DFT results

Task: estimate the r²SCAN on HSE06 geometries result for an arsenic atom occupying a hafnium lattice site in monoclinic hafnia (charge -2, spin 1/2, about C1 symmetry, nucleus: O with 3 Hf at 2.05 to 2.14 Å, 2.37 Å from the atom with the most spin) (remark: this charge is never the stable one; in a test radical the isotropic part was over 25% off the all-electron value).
Answer: ¹⁷O A_iso -27.3 MHz and anisotropic ¹⁷O hyperfine coupling constant b (A∥ = a + 2b) -5.49 MHz

Q: What does HSE06 hybrid DFT give for a copper atom occupying a silicon lattice site in α-quartz silicon dioxide (charge -1, spin 1, about C2 symmetry, nucleus: O with 1 Si at 1.59 Å and 1 Cu at 1.82 Å, 1.82 Å from the atom with the most spin, mean of 2 alike)?
A: The ¹⁷O A_iso is -32.8 MHz, the anisotropic ¹⁷O hyperfine coupling constant b (A∥ = a + 2b) is -17.5 MHz, the ¹⁷O nuclear quadrupole coupling e²Qq/h is -5.90 MHz, the asymmetry parameter of the electric-field-gradient (EFG) tensor is 0.57, the net unpaired spin inside the atomic Voronoi polyhedron is 0.238 electrons and the integrated s spin density inside the atomic PAW sphere is 0.009 electrons.

Q: What does DD-PBE0 on HSE06 geometries give for a carbon atom occupying an oxygen lattice site adjacent to a fluorine atom occupying an oxygen lattice site in beta-gallium(III) oxide (charge 0, spin 1/2, on the O site with 3 Ga at a mean 1.91 Å and the O site with 3 Ga at a mean 1.87 Å, about C1 symmetry, nucleus: O with 3 Ga at 1.87 to 1.93 Å, 3.04 Å from the atom with the most spin) (remark: this charge is never the stable one)?
A: The ¹⁷O A_iso is -6.05 MHz, the anisotropic ¹⁷O hyperfine coupling constant b (A∥ = a + 2b) is -2.24 MHz, the ¹⁷O nuclear quadrupole coupling e²Qq/h is 4.99 MHz and the net unpaired spin inside the atomic Voronoi polyhedron is 0.012 electrons.

Task: estimate the DD-PBE0 on HSE06 geometries result for Ga on Ti's site in rutile TiO2 (space group P42/mnm) (charge 0, spin 1/2, about C1 symmetry, nucleus: O with 3 Ti at 1.92 to 2.04 Å, 2.74 Å from the atom with the most spin, mean of 2 alike).
Answer: ¹⁷O A_iso -3.05 MHz, anisotropic ¹⁷O hyperfine coupling constant b (A∥ = a + 2b) -4.66 MHz, ¹⁷O nuclear quadrupole coupling e²Qq/h 1.53 MHz and net unpaired spin inside the atomic Voronoi polyhedron 0.026 electrons

Q: What does DD-PBE0 on HSE06 geometries give for Zn on Al's site in α-Al2O3 (space group R-3c) (charge 0, spin 1/2, about C1 symmetry, nucleus: O with 4 Al at 1.86 to 1.99 Å, 2.65 Å from the atom with the most spin)?
A: The ¹⁷O A_iso is -5.75 MHz, the anisotropic ¹⁷O hyperfine coupling constant b (A∥ = a + 2b) is -7.31 MHz, the ¹⁷O nuclear quadrupole coupling e²Qq/h is 1.69 MHz and the net unpaired spin inside the atomic Voronoi polyhedron is 0.040 electrons.

Task: estimate the PBEsol on HSE06 geometries result for a carbon atom occupying an oxygen lattice site in zincite (zinc(II) oxide) (charge 0, spin 1, about C1 symmetry, nucleus: O with 4 Zn at 1.97 to 2.00 Å, 3.18 Å from the atom with the most spin, mean of 2 alike).
Answer: ¹⁷O A_iso -9.87 MHz, anisotropic ¹⁷O hyperfine coupling constant b (A∥ = a + 2b) -3.93 MHz and net unpaired spin inside the atomic Voronoi polyhedron 0.049 electrons

Task: estimate the HSE06 hybrid DFT result for a fluorine atom occupying an oxygen lattice site adjacent to a missing silicon atom in Si2N2O (disilicon dinitride oxide) (space group Cmc21, No. 36) (charge -2, spin 1/2, about C1 symmetry, nucleus: O with 2 Si at 1.61 to 1.63 Å, 2.78 Å from the atom with the most spin).
Answer: ¹⁷O A_iso 3.33 MHz, anisotropic ¹⁷O hyperfine coupling constant b (A∥ = a + 2b) 0.20 MHz, ¹⁷O nuclear quadrupole coupling e²Qq/h -5.43 MHz, asymmetry parameter of the electric-field-gradient (EFG) tensor 0.07 and net unpaired spin inside the atomic Voronoi polyhedron -0.001 electrons

Q: What does DD-PBE0 on HSE06 geometries give for a lithium atom occupying a zinc lattice site adjacent to interstitial hydrogen in InGaZnO4 (IGZO) (space group P2/m, No. 10) (Ga and Zn ordered in rows, charge +1, spin 1/2, about C1 symmetry, nucleus: O with 2 Ga at 1.97 to 1.98 Å and 1 Li at 2.01 Å, with the most spin)?
A: The ¹⁷O A_iso is -51.4 MHz, the anisotropic ¹⁷O hyperfine coupling constant b (A∥ = a + 2b) is -122 MHz, the ¹⁷O nuclear quadrupole coupling e²Qq/h is -12.2 MHz and the net unpaired spin inside the atomic Voronoi polyhedron is 0.791 electrons.

Task: estimate the HSE06 hybrid DFT result for a nitrogen atom occupying an oxygen lattice site in alpha-quartz germania (space group P3121, No. 152) (charge +1, spin 1, about C1 symmetry, nucleus: O with 2 Ge at 1.75 Å, 3.05 Å from the atom with the most spin) (remark: a lower, rearranged state exists).
Answer: ¹⁷O A_iso -3.91 MHz, anisotropic ¹⁷O hyperfine coupling constant b (A∥ = a + 2b) -1.30 MHz, ¹⁷O nuclear quadrupole coupling e²Qq/h -7.34 MHz, asymmetry parameter of the electric-field-gradient (EFG) tensor 0.72, net unpaired spin inside the atomic Voronoi polyhedron 0.014 electrons and integrated s spin density inside the atomic PAW sphere 0.001 electrons

Task: estimate the r²SCAN on HSE06 geometries result for an iron atom occupying a zirconium lattice site in monoclinic zirconium dioxide (space group P21/c, No. 14) (charge +1, spin 5/2, about C1 symmetry, nucleus: O with 1 Fe at 1.87 Å and 2 Zr at 2.11 Å, 1.87 Å from the atom with the most spin) (remark: in a test radical the isotropic part was over 25% off the all-electron value).
Answer: ¹⁷O A_iso -3.93 MHz and anisotropic ¹⁷O hyperfine coupling constant b (A∥ = a + 2b) 2.63 MHz

Q: What does PBEsol on HSE06 geometries give for a titanium atom occupying a hafnium lattice site in HfZrO4 (HZO) (space group Pc, No. 7) (polar orthorhombic phase, Hf and Zr in alternate (001) planes, charge +1, spin 1/2, about C1 symmetry, nucleus: O with 2 Hf at 2.02 to 2.20 Å and 1 Zr at 2.15 Å, 5.08 Å from the atom with the most spin) (remark: a lower, rearranged state exists)?
A: The ¹⁷O A_iso is -2.13 MHz, the anisotropic ¹⁷O hyperfine coupling constant b (A∥ = a + 2b) is -4.89 MHz, the ¹⁷O nuclear quadrupole coupling e²Qq/h is 1.48 MHz and the net unpaired spin inside the atomic Voronoi polyhedron is 0.030 electrons.

Q: What does PBEsol on HSE06 geometries give for a missing tin atom adjacent to interstitial hydrogen in rutile stannic oxide (charge -2, spin 1/2, about C1 symmetry, nucleus: O with 3 Sn at 2.07 to 2.08 Å, 2.65 Å from the atom with the most spin)?
A: The ¹⁷O A_iso is -6.90 MHz, the anisotropic ¹⁷O hyperfine coupling constant b (A∥ = a + 2b) is -15.7 MHz, the ¹⁷O nuclear quadrupole coupling e²Qq/h is 5.04 MHz and the net unpaired spin inside the atomic Voronoi polyhedron is 0.096 electrons.